- wurtzite aluminium nitride, point defect V_{Al}, charge -1, spin 1, about Cs symmetry, nucleus: N with 4 Al at 1.88 to 1.90 Å, 2.91 Å from the atom with the most spin, mean of 2 alike: r2SCAN on HSE06 geometries e²Qq/h (¹⁴N) -0.06 MHz, spin density integrated over the atom's Voronoi cell 0.037 electrons
- α-gallium mononitride, point defect V_{N}, charge 0, spin 1/2, about Cs symmetry, nucleus: N with 4 Ga at 1.94 to 1.95 Å, 3.82 Å from the atom with the most spin, mean of 2 alike: PBEsol on HSE06 geometries (remark: the sign means little, as η is near 1) e²Qq/h (¹⁴N) 0.34 MHz
- Si2N2O (disilicon dinitride oxide) (Cmc21, No. 36), point defect Fe_{Si}, charge +1, spin 3/2, about C1 symmetry, nucleus: N with 2 Si at 1.74 to 1.76 Å and 1 Fe at 1.80 Å, 1.8 Å from the atom with the most spin: HSE06 (remark: the ground state is unsure; the sign means little, as η is near 1) e²Qq/h (¹⁴N) 3.02 MHz, asymmetry parameter of the electric-field-gradient (EFG) tensor 0.90
- β-trisilicon tetranitride (P63/m, No. 176), point defect Ta_{Si}, charge 0, spin 1/2, about Cs symmetry, nucleus: N with 2 Si at 1.69 to 1.71 Å and 1 Ta at 1.94 Å, 1.94 Å from the atom with the most spin, mean of 2 alike: r2SCAN on HSE06 geometries e²Qq/h (¹⁴N) 1.06 MHz, spin density integrated over the atom's Voronoi cell 0.040 electrons
- h-boron nitride (P63/mmc, No. 194), H_{i}-H_{i} pair, at the measured lattice, charge -1, spin 1/2, about C2h symmetry, nucleus: N with 3 B at 1.43 to 1.50 Å, 2.14 Å from the atom with the most spin, mean of 2 alike: r2SCAN on HSE06 geometries (remark: this charge is never the stable one) e²Qq/h (¹⁴N) -0.51 MHz, spin density integrated over the atom's Voronoi cell 0.009 electrons